Calculated properties

At the r2SCAN+rVV10 with HSE06 band edges level, monolayer SnS stacked on monolayer SiH (remark: this method failed a lab check: barrier for holes) shows a hole barrier from the lower sheet into the upper of -0.481 eV.

At the r2SCAN level, NbGe2 on top of SiGe(110) shows an interface energy of 1.15 J/m².

At the r2SCAN+rVV10 level, a film of ZrO2(110) [Fm-3m] on InAs(110) [F-43m], fit 2 shows a work of separation of 0.760 J/m², a shortest distance across of 2.08 Å and an interface dipole of -1.58 eV.

At the r2SCAN+rVV10 level, a film of TaON(100) [P2_1/c] on SiO2(10-10) [P3_221] shows a shortest distance across of 1.64 Å.

According to r2SCAN+rVV10 with HSE06 band edges, a MgSiN2(010) [Pna2_1]/CaTe(100) [Fm-3m] heterostructure has a valence offset (film less substrate) of -1.99 eV and a conduction offset (film less substrate) of 1.58 eV.

At the r2SCAN level, Tm6Fe2Cd (Immm) (remark: 4f moments left out) shows a largest atomic moment of 2.33 μB, a magnetisation of 0.12 T, a size of the spin polarisation at Fermi level of 14 % and a lead of parallel spins over the best other order of 11 meV per magnetic atom.

According to r2SCAN, LiCo3Ga4 (Im-3m) has a largest atomic moment of 0.92 μB, a magnetisation of 0.00 T, a size of the spin polarisation at Fermi level of 0.00 % and a lead of parallel spins over the best other order of -5 meV per magnetic atom.

According to r2SCAN+rVV10 with HSE06 band edges, I4/mmm Ca4As2O(001) on P42/mnm TiO2(100) has a valence offset (film less substrate) of 2.89 eV and a conduction offset (film less substrate) of 1.38 eV.